Simulation summary

With B3LYP-D4/C-PCM with 12 explicit outer waters, we obtain for [Cu(OH)3(H2O)]− in water (square planar, doublet) a mean bond length from Cu to hydroxide of 1.943 Å, a mean bond length from Cu to water of 2.053 Å, a number of hydrogen bonds donated to the outer waters of 3 and a number of hydrogen bonds accepted from the outer waters of 6.